First-principles data

hydroxylated (-111) surface of monoclinic HfO2 (2.3 terminal OH/nm², 2.3 bridging OH/nm², 2.3 H2O/nm²), surface Hf atom (bonded to 7 O; 2.6 Å below the surface's top heavy atom; one of 9 alike) / r2SCAN on r2SCAN+rVV10 geometries / ground-state q_Bader(Hf) 2.64 e / Bader charge of Hf with the core hole (hole charge included) 2.79 e / range of initial-state Hf 4f7/2 core-level shifts among like atoms (max − min) 0.20 eV